DFT results

Hg2Mg5S7 (space group I-4m2)
functional: r²SCAN
calculated band-gap energy: 1.46 eV

Cu5RuAl6 (space group Cmmm)
functional: r²SCAN
ΔH_f: -0.35 eV/atom

Al5PtPd2 (space group I4/mmm)
functional: HSE06
near-Fermi-level density of states (DOS, window half-width ≈ 0.2 eV): 0.166 states/eV per atom
Hill shear modulus: 54.29 GPa
Young's modulus (Voigt–Reuss–Hill average): 145.1 GPa
elastic modulus C11: 221.5 GPa
elastic modulus C12: 114.8 GPa
elastic modulus C13: 129.3 GPa

LaHfBiO6 (space group P312)
functional: LDA
average electron effective mass: 0.54 m₀

Ba5V5O14 (space group P-3m1)
functional: r²SCAN
net magnetization: 0.29 μB/atom

Hf4Ni4TlInSb2 (space group I-4)
functional: MN12-SX
calculated band-gap energy: 0.54 eV

HfCo2Sn (space group P42/mmc), no spin
functional: GGA-PBEsol
unit-cell edge length a: 6.120 angstrom
c: 6.296 angstrom
volumetric mass density: 11.69 g cm⁻³
mean nearest-neighbour (NN) spacing: 2.659 angstrom
experiment: HfCo2Sn (AlCu2Mn type, Fm-3m): density = 11.56 g/cm³ (X-ray density)

AlB2N2P (space group P3m1), at 2 GPa
functional: HSE06
mean atomic volume: 9.3 Å³/atom

CoNi3Ge2 (space group P3m1)
functional: GGA-PBEsol
mean atomic volume: 11.4 Å³/atom

Mg5Y (space group P4/mmm)
functional: optPBE-vdW
near-Fermi-level density of states (DOS, window half-width ≈ 0.2 eV): 0.569 states/eV per atom

tetragonal PbWO4
functional: GGA-PBEsol
ΔH_f: -1.95 eV/atom
experiment: formation enthalpy = -268.1 kcal/mol (stolzite)

HfTiNi2Si2 (space group Amm2), +3% biaxial strain in the (001) plane
functional: GGA-PBEsol
near-Fermi-level density of states (DOS, window half-width ≈ 0.2 eV): 0.712 states/eV per atom
strain energy E_s: 16.77 meV per atom
⟨σ_∥⟩ (tension positive): 5.830 GPa

CaIn2SiO6 (space group Cc), at 8 GPa
functional: HSE06
calculated band-gap energy: 3.95 eV

TiIr (space group P4/mmm), -1.6% uniaxial strain along [001]
functional: HSE12s+SOC
calculated band-gap energy: 0.00 eV
experiment: unstrained TiIr (phase not stated): band gap = 0 eV (a metal, no gap)

YAuOS (space group Cmme)
functional: SevenNet-0 (machine-learned potential)
mean atomic volume: 17.8 Å³/atom

SrPdBr6 (space group R-3)
functional: r²SCAN
average electron effective mass: 1.85 m₀